Simulation summary

formula	symmetry	system	functional	remark	net magnetic moment μ [μ_B/atom]	observed
CrZrN2	P4/mmm, tetragonal	biaxial ε∥ = +2.25%, (001) plane	PBEsol	-	0.73	-
Heusler AlAu2Mn	-	-	LDA	-	0.91	saturation moment per atom = 1.05 μB (L2_1)
vanadium diselenide (VSe2)	-	2D sheet	vdW-DF	doubtful	0.36	-
MnFe2Pd4Pt5	Pmm2	+1% uniaxial strain along [010]	r²SCAN	-	1.16	-
Ni3CoFe2B6	Amm2, orthorhombic	-	revTPSS	-	0.24	-
In2CuO4	Fd-3m, cubic	-	LDA	-	0.14	-
TiMo3S5Te3	P3m1	-	PBE	-	0.00	-
CuCo	R-3m, rhombohedral	+1.5% strain applied along the [11-20] axis	LDA	-	0.77	-